Cd-substituted perovskite SrZrO<sub>3</sub> (1 Cd on Sr sites per 8 formula units), stress-free, space group Pm, pseudocubic axes a ≤ b ≤ c, single domain at 0 K and fixed strain by DFT-LDA (remark: the same calculation in r2SCAN+rVV10 missed its lab check; the cell is polar, so this may be a frozen ferroelectric's response) → smallest eigenvalue of the static dielectric tensor 30.6, second-largest eigenvalue of the total (electronic + ionic) dielectric tensor 33.7, ε<sub>static</sub> (largest eigenvalue) 34.4
perovskite-phase SrZrO<sub>3</sub> with Y occupying 1 of the Zr sites and F occupying 1 of the O sites in 8 formula units, lowest arrangement found, stress-free, space group P1, pseudocubic axes a ≤ b ≤ c, single domain at 0 K and fixed strain by DFT (PBEsol) (remark: the same calculation in r2SCAN+rVV10 missed its lab check; the cell is polar, so this may be a frozen ferroelectric's response) → smallest eigenvalue of the static dielectric tensor 31.1, second-largest eigenvalue of the total (electronic + ionic) dielectric tensor 32.4, ε<sub>static</sub> (largest eigenvalue) 40.4